formula & space group & theory & E$_{f}$ [eV/atom] \\
\hline
rhombohedral Cr$_{4}$N$_{5}$Zr & R-3m & r2SCAN & -1.0 \\
BeSiP2 & P-4m2 & r2SCAN & -0.4 \\
monoclinic Cu$_{3}$Mg$_{2}$O$_{6}$Sb & C2/m & r²SCAN+rVV10 & -1.7 \\
hexagonal Al$_{2}$B$_{8}$C$_{2}$Ta$_{3}$Ti$_{5}$ & P6$_{3}$/mmc & r2SCAN & -0.9 \\
MgCdBe2Te4 & I-42m & r2SCAN & -0.6 \\
tetragonal BeP$_{4}$Zn & P4$_{3}$ & r2SCAN & -0.3 \\
Sr3MnTi4O12 & P42/nmc & r²SCAN+U & -3.3 \\
monoclinic ordered Na$_{0.5}$Li$_{0.5}$ScHf$_{2}$S$_{6}$ & C2/m & r2SCAN & -1.9 \\